Cs$_{2}$RbMg$_{3}$H$_{9}$ [R$\bar{3}$m] by HSE → volume 16.2 Å³/atom
AgCu [P4/nmm] by GGA-PBEsol → volume 14.0 Å³/atom